4H-SiC, missing carbon atom adjacent to a phosphorus-on-silicon substitution, on a hexagonal Si lattice site and a quasi-cubic C lattice site, total spin moment 1 μB in the 0 charge state and 0 μB in the -1 charge state
functional: HISS
remark: this method missed its lab check
transition level above valence band (0/-1): 2.80 eV
transition level below conduction band (0/-1): 0.88 eV